Simulation summary

Crystal, Symmetry, System, Theory, Remark, Result
tetragonal CsH4KPd, "I-4m2, #119", -, HSE06, -, CBM effective mass 0.84 m_e
tetragonal BaNi2SbSn, "P4/nmm, #129", "v_Sb (q = 0), 30 atoms per supercell, pure elements as reference", r²SCAN, -, E_form 2.2 eV
rhombohedral MgSe2Sr (10-10), "R-3m, #166", 9.5 Å thick film, r²SCAN+SOC, "doubtful: the cells may differ in a second way, such as a distortion that only some of them made, so their differences needn't come from the stated change", E_surf 0.8 J/m²
CaNi4AsP2, P4/mmm, -, PBEsol, -, DOS near E_F (about ±0.4 eV) 0.635 states/eV per atom
tetragonal ordered Ta0.2Nb0.8Mo (110), "P4/mmm, #123", 6.8 Å thick film, r²SCAN+SOC, doubtful: it includes the strain energy of another functional's geometry, E_surf 2.9 J/m²
MgY2, P4/mmm, -, OFR2, -, DOS near E_F (about ±0.2 eV) 1.377 states/eV per atom
cubic potassium polonide (111), "Fm-3m, #225", 14.3 Å thick film, PBEsol, -, E_surf 0.1 J/m²
cubic Co7Ge6Ti4, "Im-3m, #229", "v_Co (q = 0) (6-fold site), periodic cell with 34 atoms", HISS, -, DOS near E_F (about ±0.4 eV) 0.471 states/eV per atom
Sc4PtCu2Al, R-3m, "Ag substituting for Cu, 1 in 8", HSE06, -, DOS near E_F (about ±0.4 eV) 0.509 states/eV per atom
TaNb2W8, C2/m, -, PBEsol, -, DOS near E_F (about ±0.4 eV) 0.433 states/eV per atom; G_Hill 129.4 GPa; Young's modulus (Voigt–Reuss–Hill average) 337.3 GPa; ν_H 0.303; longitudinal wave speed c_L in a polycrystal 5.157 km s⁻¹; polycrystalline transverse sound velocity 2.741 km s⁻¹
tetragonal Ni2PtZr2 (100), "P4/mbm, #127", 10.3 Å thick film, r²SCAN, -, E_surf 2.2 J/m²
tetragonal CaCdGe, "P4/nmm, #129", -, SG4, -, cell volume per atom 23 Å³ per atom
Mg2C3, Pnnm, "(100) surface, 15.8 Å film", r²SCAN+D4, -, electron affinity (EA) 3.2 eV
tin sesquisulfide, -, "Sb_S (2-fold site) in a sheet, 1 out of 18", rev-vdW-DF2, -, theoretical largest energy gap near the Fermi level 0.314 eV; theoretical occupied-unoccupied gap 0.000 eV
monoclinic GaIn2Pd2, "Cm, #8", -, SevenNet-l3i5 (machine-learned potential), -, cell volume per atom 20 Å³ per atom
CuNiIrS4, Imma, "neutral Cu interstitial, 28-atom cell", HSE06, -, DOS near E_F (about ±0.4 eV) 0.200 states/eV per atom
tetragonal Al2AsInP2, "I-4m2, #119", -, r²SCAN, -, cell volume per atom 23 Å³ per atom
monoclinic ordered CaGa1.5Al0.5 (010), "Cm, #8", 4.5 Å thick film, HSEsol, doubtful: it includes the strain energy of another functional's geometry, E_surf 1.0 J/m²
BaRh2Sb, R-3m, "Pb substituting for Sb, 1 in 8", PBEsol, -, DOS near E_F (about ±0.4 eV) 0.514 states/eV per atom
triclinic MoNbS8W2, "P1, #1", "Cr_W (site 1 of 2), 1 out of 6", r²SCAN+D3(BJ), -, DOS near E_F (about ±0.4 eV) 0.290 states/eV per atom
tetragonal TeY5, "P4/mmm, #123", -, r²SCAN+D3(BJ)-ATM, -, DOS near E_F (about ±0.4 eV) 1.282 states/eV per atom
tetragonal InNb3, "P4/mmm, #123", -, r²SCAN, -, DOS near E_F (about ±0.4 eV) 0.612 states/eV per atom; G_Hill 61.75 GPa; Young's modulus (Voigt–Reuss–Hill average) 162.8 GPa; elastic modulus C11 232.8 GPa; elastic modulus C12 125.8 GPa; elastic modulus C13 110.6 GPa
monoclinic As4CaHfY2, "P2/m, #10", "v_As (q = 0) (next to 2 Ca, 1 Hf and 3 Y), 32 atoms per supercell, pure elements as reference", r²SCAN, -, E_form 3.1 eV
matlockite-type gadolinium oxychloride, -, "Se_Cl, 1 out of 8", SOGGA, -, total magnetization of the cell 57 Bohr magnetons; largest on-site spin moment 6.794 Bohr magnetons